Within DFT-r2SCAN, orthorhombic Ti$_3$C$_2$N [Immm] (under 3 GPa) is found to have a density of states within about 0.2 eV of the Fermi energy of 0.245 states/eV per atom.